First-principles data

PBEsol run on AgCu3Au4Sn4 (space group C2/m), (010) surface, d_slab = 13.1 Å finished: surface energy σ = 0.84 J m-2
HSE06+D3(BJ) run on TaMoSe4 (space group Pm) finished: DOS near EF (about ±0.2 eV) = 0.358 states/eV per atom